Computed values

[HSE06 hybrid DFT] monoclinic ZrO2 [P21/c], Nb on Zr's site next to Sr on Zr's site, charge 0, spin 1/2, about C1 symmetry, nucleus: Zr with 7 O at 1.98 to 2.49 Å, 2.1 Å from the atom with the most spin (remark: this charge is never the stable one; the isotropic part lacks core polarization): anisotropic component (A∥ − A_iso)/2 of the ⁹¹Zr hyperfine tensor = -0.91 MHz
[PBEsol on HSE06 geometries] ordered Hf0.5Zr0.5O2 [Pc], Y–Mg defect pair (Y_Hf–Mg_Hf), polar orthorhombic phase, Hf and Zr in alternate (001) planes, charge 0, spin 1/2, about C1 symmetry, nucleus: Zr with 7 O at 2.06 to 2.27 Å, 2.1 Å from the atom with the most spin (remark: a lower, rearranged state exists; the isotropic part lacks core polarization): anisotropic component (A∥ − A_iso)/2 of the ⁹¹Zr hyperfine tensor = -0.56 MHz